ωB97X-D3(BJ) predicts that the pre-reactive complex for the silylation reaction AlF₃ + SiH₄ → Al(SiH₃)F₂ + HF in the gas phase (singlet) has a Al-F distance (bond that the reaction breaks) of 1.65 Å, a Al-F Mayer bond order (bond that the reaction breaks) of 1.11, a H-Si distance (bond that the reaction breaks) of 1.52 Å, a H-Si Mayer bond order (bond that the reaction breaks) of 0.71, a Al-Si distance (bond that the reaction forms) of 2.95 Å and a Al-Si Mayer bond order (bond that the reaction forms) of 0.17.
scalar-relativistic MP2 predicts that an isolated pair of neutral Al and Mn atoms (lowest electronic state found, spin-unrestricted) (remark: less sure, as one determinant describes the pair poorly; unlike r2SCAN's) has a net number of unpaired spins (1.1 Å apart) of 0.00.
LAK gives CuAu-type NbIr (remark: not checked against measurements; the lattice has imaginary phonons at 295 K in one or more functionals) a Fermi surface area summed over both spins of 51.2 Å⁻², a mean Fermi velocity of 7.50 ×10⁵ m/s and a density of states at the Fermi level of 0.744 states/(eV atom).
r2SCAN+rVV10 gives a rearranged form of bare C54-TiSi2(001), after adsorbing 23.0 H per nm² (1.57 nm² cell) (remark: a rebuilt layer, which a real surface needn't reach) a mean Bader charge before the modification (lifted surface Si bonded to 3 H of the added atoms) of -0.52 e, a mean Bader charge after the modification (lifted surface Si bonded to 3 H of the added atoms) of 1.80 e, a mean length of the intact back bonds to Ti before the modification (lifted surface Si bonded to 3 H of the added atoms) of 2.623 Å and a mean length of the intact back bonds to Ti after the modification (lifted surface Si bonded to 3 H of the added atoms) of 2.711 Å.
rev-vdW-DF2//r2SCAN+rVV10 predicts that the reaction Hf* + F* + H2(g) → HfH* + HF(g) at a top Hf atom (originally bonded to 6 F) on a-HfF₄ (1.39 nm² cell) (remark: not checked against measurements; one site of one small amorphous model) has a reaction energy of the ligand's uptake of 2.27 eV.
G0W0 from r2SCAN + r2SCAN relaxation energies predicts that Au on Si's site in beta-Si3N4 (space group P63/m) (remark: spin-orbit coupling matters here, and is left out; less sure for a partly filled d or f shell; an unsure finite-size correction; the host's gap may be too narrow; not converged with the cell's size; not checked against measurements) has a transition level above valence band (-2/-3) of 3.61 eV.
ωB97M-V without VV10//ωB97X-D3(BJ) gives gaseous TaMeCl2 (name: dichloro(methyl)tantalum) (remark: a ground state's spin is unsure) a dipole moment of 0.69 D.
DD-PBE0 on HSE06 geometries gives an interstitial N atom in monoclinic zirconium dioxide (charge +2, spin 1/2, about C1 symmetry, nucleus: Zr with 7 O at 2.02 to 2.26 Å and 1 N at 2.61 Å, 2.61 Å from the atom with the most spin) (remark: the isotropic part is numerically unsure by about 3 MHz; the isotropic part lacks core polarization) an isotropic ⁹¹Zr hyperfine coupling a of -9.28 MHz.
r²SCAN gives nickel monoaluminide (space group Pm-3m) (in tension along [110], other stresses relaxed) a distance between the Ni-Al neighbours that the load stretches most (at 0% tensile strain) of 2.477 Å, a distance between the Ni-Al neighbours that the load stretches most (at 1% tensile strain) of 2.488 Å, a distance between the Ni-Al neighbours that the load stretches most (at 2.5% tensile strain) of 2.506 Å, a distance between the Ni-Al neighbours that the load stretches most (at 5% tensile strain) of 2.537 Å and a distance between the Ni-Al neighbours that the load stretches most (at 7.5% tensile strain) of 2.571 Å.
PBE0-D3(BJ)/SMD//B3LYP-D4 predicts that the reaction of OH⁻ with GeH(GeH₃)₂-H (a germanium cluster model) in water that breaks the Ge–H bond (6 further explicit waters, etchant at 1 mol/L, direct path with no adduct) (remark: this method missed its lab check; no saddle was found, so a constrained structure stands in for it) has a Gibbs energy of the first transition state relative to the separated reactants (Ge-O forms and Ge-H breaks, 25 °C) of 120.9 kJ/mol.
r2SCAN-D4/SMD//B3LYP-D4 predicts that the reaction of H₂O₂ with Ge(OH)₃–OGe(OH)₃ (model compound for GeO₂) in water that cleaves the Ge–O linkage but not the reagent's O–O bond (3 further explicit waters, etchant at 1 mol/L, associative path) (remark: this method missed its lab check; the change with temperature is unreliable) has a log10 of the Eyring rate per bond in s⁻¹ (80 °C, 1 mol/L of etchant) of 5.9.
HSE06 on r2SCAN geometries predicts that an O atom (bonded to 2 In and 1 Zn at 1.96 to 2.13 Å) in InGaZnO₄ quenched into the amorphous state at 270 K ps⁻¹ (defect-free, quenched sample 6) (remark: such values missed their lab check; a learned potential made the glass) has a quadrupole coupling C_Q of ¹⁷O of 5.93 MHz.
r²SCAN predicts that an In atom (bonded to 6 O at 2.14 to 2.24 Å) in amorphous In-Ga-Zn oxide (In:Ga:Zn = 2:1:1) (defect-free, quenched sample 2) (remark: such values missed their lab check, which had only other elements; a learned potential made the glass) has a quadrupole coupling C_Q of ¹¹⁵In of 116 MHz and a field-gradient asymmetry η of 0.76.
r2SCAN+rVV10//rev-vdW-DF2 gives the reaction Ru(C2H5)Cp(CO)2(g) + 5 NH3(g) → Ru(s) + C2H4(g) + 5 HCN(g) + 2 CO(g) + 8 H2(g) (remark: this method missed its lab check, putting depositions too far uphill) an electronic reaction energy of 14.14 eV, a reaction free energy with each gas at 1 bar (200 °C) of 5.56 eV, a reaction free energy with each gas at 1 bar (300 °C) of 4.20 eV and a reaction free energy with each gas at 1 bar (400 °C) of 2.81 eV.
r²SCAN gives a Zn atom (bonded to 4 O; to 5 O without the defect; 2.70 Å from the defect) at an O vacancy holding one H (charge -1; as H on metal; the missing O was bonded to 4 Zn; nearest metals Zn at 1.7 Å, Zn at 2.1 Å, Zn at 2.2 Å, Zn at 2.7 Å and Ga at 3.1 Å) in amorphous Ga-Zn oxide (Ga:Zn = 1:5) (remark: not checked against measurements; a learned potential made the glass; it may ionize in a larger cell; metals trap two of the electrons, and in HSE06 such forms are almost never as stable as charge +1; without the cell's charged background, about 0.2 eV higher per unit of positive charge; with the core hole its sign may differ) an initial-state Zn 1s binding-energy shift (relative to its element's mean in the defect-free film) of 0.30 eV and an initial-state Zn 1s binding-energy shift (relative to the same atom without the defect) of -0.08 eV.
r2SCAN+rVV10 gives an O atom (in C2F3O2; bonded to C, and to Ti of the surface; one of 2 alike) of reacted CF3COOH (split into C2F3O2 (on Ti) and H (on N)) on bare TiN(100) (coverage 0.86 per nm²) (remark: other products may be lower) a bond length O-C of 1.25 Å, a bond length O-Ti (to the surface) of 2.16 Å and a height above the adsorbate-free surface's top heavy atom of 2.1 Å.